Simulation summary

free-standing rutile (P42/mnm) TiO$_2$(110) slab with 6 cation layers, p(2×1), clean surfaces, 2 substitutional Gd at Ti sites with 1 O vacancy per 38 Å² cell, dopants in the middle of the film | r2SCAN on r2SCAN+rVV10 geometries (remark: not checked against measurements) | solution energy (taking up bixbyite Gd2O3 and giving off rutile TiO2): 0.733 eV per Gd | magnitude of the change on doping in the vacuum-level step: 0.74 eV